PBEsol on HSE06 geometries run on wurtzite AlN (No. 186), aluminum-site calcium neighboring nitrogen-site carbon, charge -1, spin 1/2, about C3v symmetry, nucleus: Al with 4 N at 1.87 to 1.89 Å, 4.16 Å from the atom with the most spin, mean of 6 alike (remark: the sign means little, as η is near 1) finished: ²⁷Al C_Q = 1.39 MHz